Calculated properties

compound	symmetry	case	theory	remark	result
a-In-Zn-O (cation ratio In:Zn = 1:3)	-	O atom (bonded to 1 In and 3 Zn; 3.03 Å from the defect) at interstitial H (charge -1; as H on metal; nearest metals Zn at 1.6 Å, Zn at 2.4 Å, Zn at 2.4 Å, Zn at 2.7 Å and Zn at 3.2 Å)	r²SCAN	such values missed their lab check; a learned potential made the glass; usually not the lowest form at this charge; includes a lasting rearrangement of the glass	quadrupole coupling C_Q of ¹⁷O 1.47 MHz; field-gradient asymmetry η 0.54
a-In-Ga-O (cation ratio In:Ga = 2:1)	-	O atom (bonded to 3 In at 2.07 Å), pristine structure from quench run 6	LAK on r²SCAN geometries	such values missed their lab check; a learned potential made the glass	quadrupole coupling C_Q of ¹⁷O 5.40 MHz
Mo-doped In$_{2}$O$_{3}$ (Ia-3, 9.5×10²⁰ cm⁻³, 3.12% of In sites substituted)	-	ordered array of neutral impurities, 6 nearest-neighbor O, pure host's r2SCAN lattice, local symmetry -3, spin-orbit coupling neglected	r²SCAN	not checked against measurements; another form is close in energy, and other methods may prefer it; dopant states pin the Fermi level, so the carrier count is an estimate	Fermi level above the conduction band edge 0.531 eV
sapphire (aluminium oxide)	-	magnesium replacing aluminum next to germanium replacing aluminum (MgAl–GeAl), charge +1, spin 1/2, about C1 symmetry, nucleus: O with 4 Al at 1.86 to 1.97 Å, 2.45 Å from the atom with the most spin	HSE	HSE06, which gave the structure, may spread the hole too far	principal ¹⁷O hyperfine value (smallest in size) 4.52 MHz; principal ¹⁷O hyperfine value (middle in size) 4.63 MHz; principal ¹⁷O hyperfine value (largest in size) -36.5 MHz; core-polarization part of the isotropic ¹⁷O hyperfine coupling 11.2 MHz
Si(100)-(2×1), with one H on each dimer atom	-	reaction Si-H* + VO(OiPr)3 → Si-VO(OiPr)2* + iPrOH (ligand exchange on a hydrogen-ended surface), 1.18 nm² cell	HSE06-D3(BJ)//r²SCAN+rVV10	not checked against measurements	adsorption energy before reaction (negative if bound) -0.87 eV; reaction energy (from the separated reactants to the separated products) 0.23 eV; reaction energy (from the separated reactants to the separated products, at the best site found) 0.07 eV; reaction energy (from the separated reactants to the adsorbed products, before desorption) 0.04 eV; desorption energy of the gaseous product 0.19 eV
cubic yttrium(III) oxide	Ia$\bar{3}$	hydrogen at an interstitial site next to germanium replacing yttrium (H$_{i}$–Ge$_{Y}$), charge -1, spin 1/2, on the Y site with 6 O at a mean 2.28 Å, about C1 symmetry, nucleus: O with 1 H at 0.99 Å and 3 Y at 2.28 to 2.38 Å, 3.23 Å from the atom with the most spin	HSE	this charge is never the stable one	isotropic ¹⁷O hyperfine coupling a -36.3 MHz; axial ¹⁷O hyperfine coupling b (A∥ = a + 2b) -6.35 MHz; quadrupole coupling eQVzz/h of ¹⁷O -6.96 MHz; field-gradient asymmetry η 0.02; net spin on the atom (in its Voronoi cell) 0.038 electrons; net s spin on the atom (in its PAW sphere) 0.004 electrons
aqueous Ta-O scission with HF$_{2}$⁻ as the etching species (TaO(OH)$_{2}$-OTaO(OH)$_{2}$ cluster for Ta$_{2}$O$_{5}$)	-	with 2 extra explicit water molecules and 1 M etchant, route where the new group first attaches to the metal	r²SCAN-D4/SMD//B3LYP-D4	this method missed its lab check; the metal has fewer neighbors than in many solids, so may react far more easily than its film; the metal may hold too few waters; ωB97M-V's barriers on metals are below measured ones; forms with a further bridge, which can be much lower, were left out	Gibbs energy barrier at 25 °C (largest rise from the reactants or any minimum reached first) 67.0 kJ/mol; log10 of the Eyring rate per bond in s⁻¹ (25 °C, 1 mol/L of etchant) 1.1
the aqueous cleavage of the Si-O bond of SiF3-OSiF3 (a cluster model of SiO2) by water	-	3 further explicit waters, in pure water, associative path	ωB97M-V/SMD//B3LYP-D4	this method missed its lab check	Gibbs energy of the product complex relative to the separated reactants (25 °C) -6.9 kJ/mol
(Ba, W) co-doped monoclinic Hf$_{0.5}$Zr$_{0.5}$O$_{2}$ (P21/c) with 6.25% Ba and 6.25% W on the cation sites	-	cell and ions relaxed to zero stress, single Hf$_{14}$Zr$_{14}$Ba$_{2}$W$_{2}$O$_{64}$ SQS cell	GGA-PBEsol	not checked against measurements	energy relative to the polar Pca21 phase -31.1 meV per formula unit
reaction Al(CH3)2Cl* → Al(CH3)Cl* + CH3* on Al-terminated γ-TiAl(110) precovered with 8.8 CH3 per nm²	-	1.37 nm² surface supercell	harmonic transition-state theory on rev-vdW-DF2	this method missed its lab check on clean surfaces' barriers; the surface itself rearranges; the layer rearranges into a lower form than its reference; an adsorbed state may be short-lived; the layer has a lower arrangement that the search missed; the barrier may be too high, as the path starts above the reactants' lowest state; the saddle has no imaginary mode on a rigid slab; counts from the reactant's rearranged layer; the top may be too high, as its layer is in a higher form than the reactant's; the search may have missed a lower arrangement of the layer; may include a further rebuilding of the surface; the layer is metastable; DFT didn't follow the whole path; may be too fast, as any rise to the separated fragments isn't counted	log10 of the forward rate constant in s⁻¹ (200 °C) 7.0; log10 of the forward rate constant in s⁻¹ (300 °C) 7.9; log10 of the forward rate constant in s⁻¹ (400 °C) 8.5
monoclinic hafnium dioxide	-	missing oxygen atom next to sulfur replacing oxygen (VO–SO), most stable configuration of each charge state	HSE	not checked against measurements	relaxation volume (charge 0) 2.4 Å³; slope of the formation energy with tensile biaxial strain in the (001) plane (charge 0) -243 meV/%; slope of the formation energy with tensile strain under uniaxial stress along [100] (charge 0) -18 meV/%
*Al(CH$_{3}$)$_{3}$ decomposition to *Al(CH$_{3}$)$_{2}$ + *CH$_{3}$ over the Al-terminated (100) facet of RuAl already covered by 13.0 F adatoms per nm²	-	1.07 nm² surface supercell	harmonic transition-state theory on RPBE//rev-vdW-DF2	the surface itself rearranges; the layer rearranges into a higher form than its reference, and a lower one may exist; an earlier saddle may be higher; the reactant is unbound in this method, so this means little	log10 of the forward rate constant in s⁻¹ (200 °C) 10.0; log10 of the forward rate constant in s⁻¹ (300 °C) 10.3; log10 of the forward rate constant in s⁻¹ (400 °C) 10.6